r2SCAN ΔSCF on HSE06 geometries predicts that an O atom (bonded to 1 W at 1.74 Å and 1 Ga at 2.01 Å with an angle of 140°; bonded to the added W; 6.1 Å into the amorphous InGaZnO4 from the interface) at W on Ga's site with added H (charge +4; 5.9 Å into the amorphous InGaZnO4 from the interface) in a stack of amorphous SiO2 on amorphous InGaZnO4 (model 2) (remark: atoms' shifts narrowly missed their lab check; one small model of the interface; includes a wider rearrangement of the stack) has an O 1s XPS peak shift toward higher binding energy from the average position inside the amorphous InGaZnO₄ before the defect is introduced of 1.27 eV.

rev-vdW-DF2 gives Mo((CH3)3CN)2Cl adsorbed on Mo(110) (remark: this method missed its lab check; some starts fell apart, so it may be short-lived) a formation energy relative to Mo(s), CH₄(g), NH₃(g), HCl(g) and H₂(g) of 1.78 eV.

B2GP-PLYP-D3(BJ)//ωB97X-D3(BJ) predicts that the gas-phase dissociative ionization e⁻ + InEt2(hmds) → InEt2 + hmds⁺ (rearranged) + 2 e⁻ (hmds: bis(trimethylsilyl)amido) (remark: not checked against measurements) has a thermochemical threshold at 0 K of 9.35 eV.

harmonic transition-state theory on optB88-vdW//rev-vdW-DF2 gives AlCl₂(a) → AlCl(a) + Cl(a) on the Ru(0001) facet (remark: the same calculation in rev-vdW-DF2 missed its lab check on barriers) a log10 of the forward rate constant in s⁻¹ at 200 °C of 11.7, a log10 of the forward rate constant in s⁻¹ at 300 °C of 11.8, a log10 of the forward rate constant in s⁻¹ at 400 °C of 11.9 and a 300 °C reverse rate constant per site at unit coverages, log10(k/s⁻¹) of 8.7.

PBE0-D3(BJ) predicts that the gas-phase reaction SiH2I2 + HF → SiH2FI + HI (remark: not checked against measurements; the barrier from the reactants' complex may be much higher) has a single-step enthalpy barrier at 298 K from separated reactants of 96.0 kJ mol⁻¹ and a single-step activation entropy from isolated reactants at T = 298 K, p = 1 bar of -133 J/(mol K).

RPBE predicts that a single Cu adatom on Co(0001) with Ir in a quarter of its top layer (remark: the added element's arrangement is assumed) has a shortest distance to an Co atom at the most stable adsorption site of 2.46 Å, an elevation above the unadsorbed surface's outermost atom at the energetically lowest site of 1.96 Å, a q_Bader at the most stable adsorption site of 0.12 e and an unsigned Hirshfeld spin moment of the adatom in its ground-state adsorption site of 0.10 μ_B.

r2SCAN+rVV10 predicts that a substrate-free Hf₀.₅Zr₀.₅O₂ film with a thickness of 6 cation layers, cut parallel to the (001) plane of the polar Pca21 crystal (P along c, Hf and Zr ordered on alternate planes, adsorption of 1 × (F⁻ on the positive side, H⁺ on the negative side) per 26 Å²) (remark: not checked against measurements) has a polar displacement in the middle of the film as a fraction of the bulk value, along the bulk displacement direction of 110 %, a mid-film cation–anion polar displacement (in-plane magnitude) of 0.012 Å and a polar displacement of cations relative to anions at the film center, toward the positive surface of 0.318 Å.

r2SCAN+rVV10 gives lanthanum-doped ZrO₂, monoclinic P21/c polymorph, 12.5% cation-site substitution, 3.12% of O sites vacant as compensation (lattice-matched to the polar phase's (001) plane under +2% biaxial strain, own minimum-energy orientation, cation disorder from a single Zr₂₈La₄O₆₂ SQS) a mean Bader net atomic charge on lanthanum of 2.15 e, a mean Bader net atomic charge on zirconium of 2.67 e and a mean Bader net atomic charge on oxygen of -1.34 e.

rev-vdW-DF2 on r2SCAN+rVV10 geometries gives one NH3 molecule on free-standing monolayer h-BN with a ten-atom hole (two fused rings) whose 8 rim atoms each carry one H (the relaxed defect's two sides differ, and one is called the upper) (remark: r2SCAN+rVV10 missed its lab check on the few such cases measured; a lower path may be missing; partly strain, at r2SCAN+rVV10's lattice constant; only a gas that has settled in a well meets a barrier) an energy at the translocation transition state relative to the isolated gas species and membrane of -0.075 eV.

PBEsol predicts that graphene-supported Ag_6 cluster (unreacted with the surface) (remark: the same calculation in r2SCAN+rVV10 missed its lab check) has an energy of the heaped or upright form less the flat-lying form of 0.14 eV.

harmonic transition-state theory on rev-vdW-DF2 predicts that the reaction Ti(N(CH3)2)2(NH2)(Cp)* + H* → Ti(N(CH3)2)(NH2)(Cp)* + HN(CH3)2* on N/Ti-terminated TiN(100) (remark: this method missed its lab check on barriers) has a log10 of the forward reaction rate per site in s⁻¹ at unit coverages and 200 °C of 2.3, a log10 of the forward reaction rate per site in s⁻¹ at unit coverages and 300 °C of 4.2, a log10 of the forward reaction rate per site in s⁻¹ at unit coverages and 400 °C of 5.6 and a 300 °C reverse rate constant per site at unit coverages, log10(k/s⁻¹) of -6.0.

r2SCAN on r2SCAN+rVV10 geometries gives a surface O atom (bonded to Ir, and to C of the adsorbate; 0.9 Å above the adsorbate-free surface's top heavy atom) beside reacted hexafluorobutadiene (split into F (on Ir) and C4F5 (on Ir and O)) on (2×2)-O_fcc/Ir(111) at θ_O = 0.25 (adsorbed at an areal density of 0.98/nm²) (remark: other products may be lower) an initial-state Bader charge of O (no core hole) of -1.12 e and a net Bader charge of the core-ionized oxygen atom, core-hole charge included of -0.71 e.